Simulation summary

When a vacuum-separated ZrO2 (112) slab containing 8 cation planes and constructed from the tetragonal structure (space group P42/nmc) (indexed on a 3.6 × 3.6 × 5.2 Å cell, with 3 HCl taken up on each face per 37 Å² cell) is calculated with r2SCAN on r2SCAN+rVV10 geometries (remark: not checked against measurements; it may have no barrier to the lower form; only metastable), the E_surf (mean of both faces, relative to the crystal and free HCl at 0 K) is -0.39 J m⁻², the energy with respect to the bulk monoclinic (P21/c) phase and isolated HCl at 0 K is -33.5 meV per cation and the energy of adsorption on the initially bare film, per HCl (negative when energetically favoured) is -1.619 eV.